9R-barium ruthenate, uniaxial ε_[0001] = +1.6%, ε⊥ = 0
functional: PET-MAD-S 1.6 (machine-learned potential)
lowest optical phonon at the zone centre (negative if imaginary): 53.45 cm⁻¹

stibnite (antimony sulfide) in Pnma
functional: PET-OMat-S+D3(BJ) (machine-learned potential)
lowest optical phonon at the zone centre (negative if imaginary): 28.12 cm⁻¹

Al4Ga3InLa2 in Amm2, under uniaxial strain of -0.8% in the [001] direction
functional: SevenNet-l3i5 (machine-learned potential)
lowest optical phonon at the zone centre (negative if imaginary): 35.70 cm⁻¹

Na2TeCl2Br4 in I4/m
functional: HSE06
remark: doubtful: it relaxed to a cell whose proportions differ from the given one's by over 8%
lowest optical phonon at the zone centre (negative if imaginary): -38.01 cm⁻¹

Hf4P in Pm-3m
functional: PBEsol
lowest optical phonon at the zone centre (negative if imaginary): -54.60 cm⁻¹

tetra-auricupride (CuAu), under uniaxial strain of -1% in the [110] direction
functional: HSE06
lowest optical phonon at the zone centre (negative if imaginary): 130.3 cm⁻¹

Sn2ZrO6 in P-31m
functional: r²SCAN
lowest optical phonon at the zone centre (negative if imaginary): 106.2 cm⁻¹
mean lattice thermal conductivity at 300 K: 17.60 W/(m K)
lattice thermal conductivity across the c axis at 300 K: 18.19 W/(m K)
lattice thermal conductivity along the c axis at 300 K: 16.42 W/(m K)
mean lattice thermal conductivity at 300 K with a single isotope of each element: 18.10 W/(m K)

ScSbSe3 in P2_1/m, under uniaxial strain of -1% in the [100] direction
functional: PET-OMAD-S+D3(BJ) (machine-learned potential)
lowest optical phonon at the zone centre (negative if imaginary): 61.93 cm⁻¹